Computed values

At the LAK on r²SCAN geometries level, an In atom (bonded to 4 O and 1 H; to 5 O without the defect; 1.92 Å from the defect) at an O vacancy holding one H (charge -1; as H on metal; the missing O was bonded to 3 In and 1 Ga; nearest metals Zn at 1.4 Å, In at 1.8 Å, In at 2.3 Å, Ga at 3.0 Å and Ga at 3.5 Å) in InGaZnO<sub>4</sub> in a low-density amorphous state at 5.53 g/cm³ (remark: such values missed their lab check, which had only other elements; a learned potential made the glass; metals trap two of the electrons, and in HSE06 such forms are almost never as stable as charge +1; includes a lasting rearrangement of the glass; the sign means little, as η is near 1) shows a C_Q (e²qQ/h) of ¹¹⁵In of 233 MHz.